the cubic Co2MnGe(210) surface in Fm-3m, no. 225 was studied in r2SCAN, where its surface energy equals 2.22 J/m². The (010) surface of Sc3PN in Pnma was studied in r2SCAN, where its surface energy equals 1.42 J/m². Within r2SCAN+D4, the (-111) surface of VS2Cl2 in P-1 is found to have a surface energy of 0.20 J/m². the monoclinic PtAu2Sn4(40-1) surface in C2/m, no. 12 was studied in RPBE, where its surface energy equals 0.45 J/m². Within r2SCAN+rVV10, the monoclinic In3AsP2(101) surface in Cc, no. 9 is found to have a surface energy of 0.79 J/m². the monoclinic Ru2Ir3(20-1) surface in C2/c, no. 15 was studied in r2SCAN, where its surface energy equals 2.63 J/m². the tetragonal SrNd2Se4(211) surface in I-42d, no. 122 was studied in r2SCAN+rVV10, where its surface energy equals 0.84 J/m². the orthorhombic Cs2Bi2O5(011) surface in Imma, no. 74 was studied in r2SCAN, where its surface energy equals 0.32 J/m².